First-principles data

NdRuHgSi (P4/nmm) | DFT-r2SCAN (remark: 4f moments left out) | net spin moment: 0.0 μB per atom
Cr<sub>4</sub>ZrN<sub>5</sub> (P6<sub>3</sub>/mmc) | DFT-r2SCAN | net spin moment: 0.0 μB per atom
Ti<sub>2</sub>RuCu<sub>2</sub> (I4/mmm) | DFT-r2SCAN | net spin moment: 0.0 μB per atom
TmMoO<sub>4</sub>Br (C2/m) | DFT-r2SCAN (remark: 4f moments left out) | net spin moment: 0.0 μB per atom
Y<sub>4</sub>Th<sub>3</sub>OsGe<sub>2</sub>Si<sub>10</sub> (Pm) | DFT-r2SCAN | net spin moment: 0.0 μB per atom
TlCu<sub>2</sub>O<sub>4</sub> (I4<sub>1</sub>/a) | r2SCAN+U+rVV10 | net spin moment: 0.0 μB per atom
inverse spinel magnesium orthotitanate (Imma) | DFT-r2SCAN | net spin moment: 0.0 μB per atom
ordered Rb<sub>2</sub>Te<sub>0.5</sub>Se<sub>0.5</sub> (P2<sub>1</sub>/m) | r2SCAN+rVV10 | net spin moment: 0.0 μB per atom